Computed values

When V3RuTe6 in R-3 is calculated with AM05 (remark: not the ground state; doubtful: it includes the strain energy of another functional's geometry), the formation energy referenced to the R-3 phases of Ru2Te3 and V2Te3 is 1.822 meV/atom.